First-principles data

OsSi₂ (#64) / HISS / computed energy gap 1.74 eV; vs observed: band gap = 1.4 eV (orthorhombic)
Ti₂TaNi₂Al₅ (#127), (100) facet, 12.9 Å thick film / HSE06 / electronic DOS in a window of about ±0.2 eV centered on the Fermi energy 0.323 states/eV per atom
Mo₂CoNiSi₂ (#160), (11-20) facet, 3.9 Å thick film / LDA / electronic DOS in a window of about ±0.2 eV centered on the Fermi energy 0.887 states/eV per atom
KSnFI2 (P21/m), sheet, 2 layers / HISS (remark: doubtful) / electron effective mass m* 0.40 m₀
YFeIn₅ (#47), Hf_Y, 1 of 4 replaced / r2SCAN / electronic DOS in a window of about ±0.4 eV centered on the Fermi energy 0.386 states/eV per atom / total magnetization of the cell 0.003 μ_B / maximum site-projected spin moment 2.581 μ_B
MgCu₅ (#216), Zn_Mg, 1 of 4 replaced / BLYP / electronic DOS in a window of about ±0.4 eV centered on the Fermi energy 0.319 states/eV per atom
PbGeSi₁₆C₂ (#8) / SevenNet-0 (machine-learned potential) / E_f 0.25 eV atom⁻¹
MnNi₃ (#194), (0001) facet, 4.0 Å thick film / PBEsol+SOC / magnetic moment 1.40 μB per atom